r2SCAN+U+rVV10 gives TlFe2AuCl8 (P-1) a dNN(Fe–Cl) of 2.18 Å, a dNN(Au–Cl) of 2.29 Å and a dNN(Tl–Cl) of 3.27 Å.
r2SCAN gives RhPd2Ga3 (P4/mmm) an interband imaginary permittivity ε″ at 3 eV of 11 and an interband imaginary permittivity ε″ at 5 eV of 6.3.
HSE06 gives Cs₃Na₂ScF₉ (P3̄m1) a calculated bandgap Eg for a single spin orientation of 9.59 eV.
r2SCAN gives Ni₅ZnTe (P4/mmm) a spectral extent of optical hyperbolicity of 0.00 eV and an avg. Im ε_inter for λ from 800 to 2500 nm of 77.
r2SCAN gives FeRhPdCu (F4̄3m) a real dielectric function ε1(633 nm) of -2.0 and an ε2 at 633 nm of 40.
r2SCAN gives GaPu₃S₆ (Cmc2₁) a calculated band gap Eg of 0.53 eV.
r2SCAN+rVV10 gives C8H10FeN4O6S2 (P-1) an elastic modulus c11 of 64.5 GPa, an elastic modulus c12 of 33.2 GPa, an elastic modulus c13 of 21.1 GPa, an elastic modulus c22 of 41.4 GPa, an elastic modulus c23 of 29.2 GPa and an elastic modulus c33 of 59.9 GPa.
r2SCAN gives BaMg6Si2 (P4/mmm) a shear modulus μ of 35.5 GPa, a Young's modulus of 84.8 GPa, a Poisson's ratio σ of 0.19, a density ρ of 2.67 g cm⁻³, a modulus of hydrostatic compression of 46.1 GPa and an AU of 0.26.
r2SCAN+rVV10 gives Rb₄PoSe (P4/mmm) an E_hull of 19 meV atom⁻¹, a cohesive energy Ec of 2.56 eV atom⁻¹, a density ρ of 3.64 g cm⁻³ and a heat of formation with spin-orbit effects included of -1.114 eV atom⁻¹.
r2SCAN+rVV10 predicts that Fr₂NbSCl₅ (I4mm) has a Vzz at the S nucleus of -6.86 ×10²¹ V/m², a (Vxx − Vyy)/Vzz at the S site of 0.00, a magnitude of the S quadrupole coupling constant of 11.5 MHz and a frequency of the uppermost S NQR line of 5.75 MHz.
HSE06 predicts that Nb2CSe2 (P-3m1) has a calculated band gap Eg of 0.00 eV.
r2SCAN gives LaPd2Bi (P63/mmc) a free-carrier plasma frequency of 3.91 eV, an rms electron group velocity at EF of 5.71 ×10⁵ m/s, a resistivity–mean free path product (ρλ) of 19.4 ×10⁻¹⁶ Ω m², a smallest principal plasma frequency of 3.29 eV, a maximum Drude plasma frequency of 4.19 eV and a resistivity × MFP along the best axis of 17.3 ×10⁻¹⁶ Ω m².
r2SCAN gives CrGa₂ (P4/mmm) an unscreened Drude ħω_p of 3.28 eV, a minimum principal-axis bare plasma energy ħω_p,min of 2.71 eV, a lowest-energy plasmon of 15.01 eV, an absorptance averaged over the solar spectrum in the opaque limit of 53 %, a daylight transmission at 10 nm thickness of 18 % and a spectral extent of optical hyperbolicity of 0.03 eV.
r2SCAN predicts that MgNiPdIn (F-43m) has a C_abs/V of a small sphere in water (400–700 nm) of 25 μm²/μm³ and a C_abs/V of a small sphere in water (700–1350 nm) of 7.3 μm²/μm³.
r2SCAN+rVV10 gives TaS2BrCl (P-1) a formation energy per atom of -1.09 eV atom⁻¹.
r2SCAN+rVV10 gives MgCd₄Se₅ (R3m) a shear modulus μ of 14.9 GPa, a Young's modulus of 40.9 GPa, a Poisson's ratio σ of 0.37, a density ρ of 5.17 g cm⁻³, a modulus of hydrostatic compression of 53.2 GPa and an AU of 1.3.
r2SCAN gives ErAl₃ (R3̄m) a mean Bader charge on erbium atoms of 1.17 e and a mean Bader charge on aluminum atoms of -0.39 e.
r2SCAN + SOC gives BaSrBiSbO₆ (R3) a r2SCAN Eg w/ SOC of 2.27 eV.
r2SCAN predicts that ZrPtAuZn (F4̄3m) has an interband imaginary permittivity ε″ at 3 eV of 9.9 and an interband imaginary permittivity ε″ at 5 eV of 9.9.
r2SCAN gives SrPtZn₂ (R3m) an interband imaginary permittivity ε″ at 3 eV of 4.9 and an interband imaginary permittivity ε″ at 5 eV of 4.2.
r2SCAN predicts that CaIrPd (Imma) has an average Bader volume per Ca atom of 12.8 Å^3, an average Bader volume per Ir atom of 22.3 Å^3 and an average Bader volume per Pd atom of 19.6 Å^3.
r2SCAN predicts that Nb₆GaGe (Pm3̄) has a shear modulus μ of 55.4 GPa, a Young's modulus of 151 GPa, a Poisson's ratio σ of 0.36, a density ρ of 8.49 g cm⁻³, a modulus of hydrostatic compression of 179 GPa and an AU of 0.15.
r2SCAN gives FeCo₆Al₅ (Cmmm) a Vzz at the Fe nucleus of -0.79 ×10²¹ V/m² and a (Vxx − Vyy)/Vzz at the Fe site of 0.61.
r2SCAN predicts that K₄MgW₃O₁₂ (P1̄) has a calculated V(∂Eg^dir/∂V) of -1.71 eV and a modulus of hydrostatic compression of 24.9 GPa.
r2SCAN predicts that CoAuAl₂ (P4/mmm) has an atomic volume of 13.7 Å³/atom.
r2SCAN+U gives Fr₃CeF₆ (C2/m) an average Bader volume per Fr atom of 42.8 Å^3, an average Bader volume per Ce atom of 18.4 Å^3 and an average Bader volume per F atom of 19.3 Å^3.
r2SCAN + SOC gives TaFeOsGa (F-43m) a spin-orbit split-off energy of 0.015 eV, a spin splitting of the valence band of 10 meV, a conduction-band spin-orbit splitting ΔSO of 0.13 eV, a spin-orbit-induced spin splitting in the conduction band of 0.00 meV and a SOC-induced spin-splitting parameter α (conduction band) of 0.05 eV Å.
r2SCAN gives TaPtGa (F4̄3m) a per-atom electron population of the occupied Ta(5d) states of 3.8, a tantalum 5d band centre (filled states only, valence band top at zero) of -2.25 eV, a per-atom electron population of the occupied Pt(5d) states of 8.7, a platinum 5d band centre (filled states only, valence band top at zero) of -4.28 eV, a per-atom electron population of the occupied Ga(4s) states of 1.2 and a gallium 4s band centre (filled states only, valence band top at zero) of -6.45 eV.
r2SCAN predicts that Zr₄Ru₅Sn (P4/mmm) has an average Bader volume per Zr atom of 12.9 Å^3, an average Bader volume per Ru atom of 20.7 Å^3 and an average Bader volume per Sn atom of 16.3 Å^3.
r2SCAN gives BaSr₃Au (Pm3̄m) a formation energy per atom of -0.36 eV atom⁻¹.
r2SCAN gives TeO₃ (Pnna) a splitting of the top two valence bands of 0.18 eV.
r2SCAN gives Rh₄Zn₂GaSn (P4/mmm) (remark: metallic, and in good metals electrons carry most of the heat) a B/G ratio of 2.22, a longitudinal sound velocity of 5.46 km s⁻¹, a S-wave velocity VS of 2.90 km s⁻¹, a Debye-averaged speed of sound of 3.24 km s⁻¹, a Debye temperature of 399 K and a glass limit of κ_lat of 1.1 W/m-K.